Calculated properties

According to HSE06@PBE, BaSnHf2O6 (space group P4/mmm) (at 10 GPa) has a calculated smallest direct gap of 4.309 eV. At the PBE level, BiTaN2Cl2 (space group Cmmm, No. 65) shows a lattice constant a of 7.176 Å, a lattice constant b of 10.03 Å, a lattice constant c of 3.205 Å, a density of 7.038 g/cm³ and a mean distance to the nearest neighbour of 2.248 Å. At the PBE level, PbSb2O6 (space group R-3m, No. 166) shows an electron effective mass of 2.67 electron masses. At the PBE level, Na2PdC2 (space group P-3m1, No. 164) ((0001)-plane biaxial strain: +1%) (remark: doubtful) shows a hole mass (harmonic mean over directions) of 0.794 m_e. At the PBE level, V6O13 (space group C2/m) (-1% biaxial strain in the (001) plane) shows a magnetic moment of 0.21 μB per atom. According to HSE06@PBE, ordered Ge0.25Si0.75 (space group Cm, No. 8) has a calculated band gap of 1.11 eV. According to r2SCAN, PtTe2 (space group Pa-3) has a bulk modulus of 98 GPa. At the PBEsol level, KLi4NbO5 (space group P-1) (remark: doubtful) shows a hole mass (harmonic mean over directions) of 2.474 m_e. At the PET-OMAD-S (machine-learned potential) level, wurtzite AlSb (space group P63mc) (-1.5% biaxial strain in the (0001) plane) shows an energy relative to the unstrained cell of 4.411 meV/atom and a mean in-plane stress, positive in tension of -1.665 GPa. According to GFN1-xTB (tight binding), a sheet of Mo2S3Se has a calculated smallest direct gap of 1.396 eV. At the GFN1-xTB (tight binding) level, NbWMo2S8 (space group Imm2, No. 44) ((010)-plane biaxial strain: -0.5%) (remark: doubtful: it relaxed to a cell whose proportions differ from the given one's by over 8%) shows a volume of 17.0 Å³ per atom. According to r2SCAN, ordered InTe0.5S0.5 (space group Fmmm, No. 69) (remark: doubtful: the gap is so narrow that the bands may be inverted) has an electron effective mass of 0.55 electron masses. According to r2SCAN, ZrPd4AuZn2 (space group R-3m, No. 166) has a volume of 15.8 Å³ per atom. According to WC, CoCuSnBi (space group P3m1, No. 156) has a density of states within about 0.2 eV of the Fermi level of 0.685 states/eV per atom and a mean Fermi velocity of 4.536 10⁵ m/s. At the PBEsol level, TiTa2AlC2 (space group P3m1, No. 156) ([11-20]–[0001] shear strain: +1.12%) shows a mean distance to the nearest neighbour of 2.250 Å, a shortest distance from Ta to its first shell of neighbours of 2.133 Å and a longest distance from Ta to its first shell of neighbours of 2.230 Å. At the MACE-MPA-0 (machine-learned potential) level, NiO2 (space group Fd-3m) (-1% biaxial strain in the (001) plane) shows a volume of 10.3 Å³ per atom.